Calculated properties

Formula, Theory, Heat of formation [eV per atom]
calcite-type InBO3, r2SCAN, -2.29